First-principles data

tetragonal PtPdMgSc [P4mm, No. 99] | r²SCAN | calculated band gap with spin-orbit coupling: 0.00 eV
monoclinic YCeCl5 [P21/m, No. 11] | r²SCAN+U | nearest neighbours (Y–Cl): 2.73 Å | nearest neighbours (Ce–Cl): 2.87 Å
triclinic C8H14N4S [P-1, No. 2] | r²SCAN+rVV10 shifted to the HSE06 gap | refractive index at long wavelengths: 1.73 | electronic permittivity: 2.98 | refractive index at 589 nm: 1.76 | birefringence at long wavelengths: 0.228 | birefringence at 589 nm: 0.256 | Abbe number: 30
orthorhombic PtCeSi2 [Cmcm, No. 63] | r²SCAN | net moment: 0.00 μB per atom
Ti3Ta2B6 [Cmmm] | r²SCAN | states at Fermi level with spin-orbit coupling: 0.28 per eV per atom | cohesive energy with spin-orbit coupling: 6.98 eV/atom
cubic Cr4InMgSe8 [F-43m, No. 216] | r²SCAN | states at the Fermi level per eV per atom of its element (In 5s): 0.30 | states at the Fermi level per eV per atom of its element (In 5p): 0.21 | states at the Fermi level per eV per atom of its element (Cr 3d): 0.81 | states at the Fermi level per eV per atom of its element (Se 4p): 0.18
monoclinic CuCaCl3 [C2/c, No. 15] | r²SCAN+rVV10 | electron density of states mass: 0.63 m_e | effective density of conduction states at 300 K: 1.2e+19 per cm³ | distance to the next conduction band: 0.84 eV | hole mass: 5.9 m_e | hole density of states mass: 12 m_e | effective density of valence states at 300 K: 1e+21 per cm³
triclinic C6H12MnN8O4 [P-1, No. 2] | r²SCAN+rVV10 | bulk modulus: 20 GPa
tetragonal GaPdNi2 [P4/mmm, No. 123] | r²SCAN | resistivity times mean free path along worst axis: 12.8 ×10⁻¹⁶ Ω m² | spin polarisation of current: 1 %
orthorhombic Ba3TeO4Br2 [Amm2, No. 38] | r²SCAN+rVV10 | distance to the next valence band: 0.27 eV
InGa6Sn2 [C2/m] | r²SCAN | mean Bader basin volume (In): 25.7 Å³ | mean Bader basin volume (Ga): 21.0 Å³ | mean Bader basin volume (Sn): 27.6 Å³
trigonal Ir2BiO6 [P-31m, No. 162] | HSE | sizes of the largest moments within atomic spheres (Ir): 0.61 μB | sizes of the largest moments within atomic spheres (O): 0.16 μB
Mn2Pd8Te [Immm] | r²SCAN | states at Fermi level with spin-orbit coupling: 0.36 per eV per atom
hexagonal CuCaSi [P63/mmc, No. 194] | r²SCAN (remark: metallic, and in good metals electrons carry most of the heat) | bulk over shear modulus: 2.09 | longitudinal sound speed: 5.57 km/s | transverse sound speed: 3.01 km/s | mean sound speed: 3.36 km/s | Debye temperature: 368 K | minimum lattice thermal conductivity: 0.87 W/(m K)
monoclinic CuDy2B8O16 [P21/c, No. 14] | r²SCAN+U | energy of formation: -2.84 eV per atom
orthorhombic Pt5Ti3 [Ibam, No. 72] | r²SCAN | resistivity times mean free path along worst axis: 27.8 ×10⁻¹⁶ Ω m²
Ba2Pd4InSn [P-3m1] | r²SCAN | shear modulus: 23.5 GPa | Young's modulus: 61.7 GPa | Poisson ratio: 0.32 | density: 7.45 g/cm³ | hydrostatic bulk modulus: 53.3 GPa | universal anisotropy index: 1.4
orthorhombic In4Ni2YCa [Amm2, No. 38] | r²SCAN | wavelength (dip in reflectance): 440 nm | reflectance (dip in reflectance): 48 %
Sc2CuIn8 [P4/mmm] | r²SCAN | quadrupole coupling size (Cu): 4.60 MHz | highest NQR line (Cu): 2.30 MHz
monoclinic Bi4PaLaCa2 [P2/m, No. 10] | r²SCAN+rVV10 | nearest neighbours (Pa–Bi): 3.11 Å | nearest neighbours (Ca–Bi): 3.20 Å | nearest neighbours (La–Bi): 3.26 Å
cubic Mn [Im-3m, No. 229] | r²SCAN | plasma frequency: 5.90 eV | rms Fermi velocity: 5.30 ×10⁵ m/s | resistivity times mean free path: 7.70 ×10⁻¹⁶ Ω m²
Y3Sc4 [Immm] | r²SCAN | largest spin moment within a sphere: 0.49 μB
C2H9GaN2 [Cc] | r²SCAN+rVV10 | mean Bader charge (N): -0.84 e | mean Bader charge (H): -0.03 e | mean Bader charge (Ga): 1.34 e | mean Bader charge (C): 0.31 e
SrZnPuO5 [C2/c] | r²SCAN shifted to the HSE06 gap | refractive index at 589 nm (at 6° from b): 2.15 | refractive index at 589 nm (nearly perpendicular to the bc plane): 2.21 | refractive index at 589 nm (at 5° from c): 2.39